Simulation summary

| Formula | Space group | Case | Theory | n at 2000 nm | Birefringence Δn at 2000 nm |
|---|---|---|---|---|---|
| Na2PdSe2 | Cmc21 | gap: own, wavelength: 2000, thickness: 500 | r2SCAN with independent particles and r2SCAN's gap, at 2000 nm | 2.94 | 0.906 |